DFT results

Compound & Space group & Case & Theory & Remark & E$_m$ (Cu_i, lowest-barrier path, MLIP) [eV] \\
\hline
melilite-type MgSr$_2$Ge$_2$O$_7$ & - & ion: Cu, by: interstitial, directions: 1 & a learned potential (on structures that it relaxed and DFT didn't) & - & 1.21 \\
double perovskite WNiCa$_2$O$_6$ & - & ion: Cu, by: interstitial, directions: 1 & a learned potential (on structures that it relaxed and DFT didn't) & - & 0.38 \\
scheelite SrWO4 & I41/a & ion: Cu, by: interstitial, directions: 1 & a learned potential (on structures that it relaxed and DFT didn't) & - & 0.936 \\
Bi2Au4O5 & Pnna & ion: Cu, by: interstitial, directions: 1 & a learned potential (on structures that it relaxed and DFT didn't) & - & 0.956 \\
SnV4O12 & C2 & ion: Cu, by: interstitial, directions: 1 & a learned potential (on structures that it relaxed and DFT didn't) & here with no correction for the supercell's size & 0.655 \\
Ba2CoSi2O7 & P-421m & ion: Cu, by: interstitial, directions: 1 & a learned potential (on structures that it relaxed and DFT didn't) & - & 0.517 \\
AlInO$_3$ & P6$_3$/mmc, #194 & ion: Cu, by: interstitial, directions: 1 & a learned potential (on structures that it relaxed and DFT didn't) & - & 0.30 \\
cubic spinel zinc indate & - & ion: Cu, by: interstitial, directions: 1 & a learned potential (on structures that it relaxed and DFT didn't) & - & 0.30 \\
Nb$_2$Mn$_2$Mg$_2$O$_9$ & P$\bar{3}$c1, #165 & ion: Cu, by: interstitial, directions: 1 & a learned potential (on structures that it relaxed and DFT didn't) & - & 0.56 \\
TiO2 & P3221 & ion: Cu, by: interstitial, directions: 1 & a learned potential (on structures that it relaxed and DFT didn't) & - & 0.17 \\
Mg$_2$TeSe & R3m, #160 & ion: Cu, by: interstitial, directions: 1 & a learned potential (on structures that it relaxed and DFT didn't) & - & 0.63 \\